Calculated properties

Formula  Symmetry  Method  Remark  Formation energy referenced to the Amm2 phases of MgCd$_{2}$ZnTe$_{4}$ and MgCd$_{2}$HgTe$_{4}$ [meV atom⁻¹]
Mg$_{2}$Cd$_{4}$ZnHgTe$_{8}$  No. 44  r2SCAN+D4  doubtful: it includes the strain energy of another functional's geometry  0.195